At the GW (G0W0@r2SCAN) level, LiIn2PS2 [I-4m2] (start: r²SCAN) shows a calculated band gap of 2.5 eV.